Simulation summary

| Compound | Space group | System | experiment | Method | B0 [GPa] |
|---|---|---|---|---|---|
| SnSe2 | I-42d | on the lattice of GeSe2 | - | DFT-PBE | 21 |
| RbGeBr3 | Pm-3m | on the lattice of RbSnBr3 | - | DFT (LDA) | 12 |
| cubic BaF2 | Fm-3m | - | bulk modulus 58.4 GPa (298 K, adiabatic, from single-crystal elastic constants, ultrasonic) | DFT-PBE | 54 |
| InGa₂Al₃Sb₆ | P31m | - | - | DFT-PBE | 46 |
| Co₄AgCu₃ | I4/mmm | - | - | SevenNet-l3i5 (machine-learned potential) | 179 |
| BeTeO₄ | I4̄ | - | - | DFT-PBEsol | 22 |
| Ti₂HfCN₂ | P3m1 | - | - | MACE-MPA-0 (machine-learned potential) | 274 |
| MgAl2S4 | Fd-3m | - | - | SevenNet-0 (machine-learned potential) | 78 |
| hcp Pd | P6₃/mmc | - | Pd (fcc, Fm-3m): bulk modulus 180.8 GPa | DFT-PBEsol | 202 |
| rutile-type ZrO₂ | - | - | ZrO2 (ZrO2 type, 7-coordinated, P21/c): bulk modulus 210 GPa | RPBE | 183 |
| In₂AlAsSb₂ | I4̄m2 | - | - | optB88-vdW | 44 |
| CdIn2SnO6 | P-6m2 | - | - | MACE-MPA-0 (machine-learned potential) | 93 |
| Ni₆BSn₂ | P6̄2m | - | - | MACE-MPA-0 (machine-learned potential) | 145 |
| W₂MoO₉ | Cmmm | - | - | DFT-PBE | 171 |
| Pd₂HgAg | C2/m | - | - | PET-OMat-S (machine-learned potential) | 116 |
| Cu3Au-type Ag₃Au | - | fixed Ag₃In cell | - | PET-OMAD-S (machine-learned potential) | 88 |
| OsO₃ | Pm3̄m | - | - | DFT (LDA) | 270 |
| CoCu₃ | R3̄m | - | - | MACE-MPA-0 (machine-learned potential) | 139 |
| Sn₄GeC₃ | P4̄3m | - | - | DFT-PBE | 90 |
| LiIrAl₂ | Fm3̄m | fixed LiIrGa₂ cell | - | DFT-PBEsol | 137 |
| CSi₂ | Imma | - | - | DFT-PBEsol | 155 |
| SnGe | P3m1 | - | - | GFN1-xTB (tight binding) | 59 |
| zinc-blende SiGe | F4̄3m | - | - | optB88-vdW | 71 |
| K₄GeCS₆ | P6̄2m | - | - | DFT-PBE | 18 |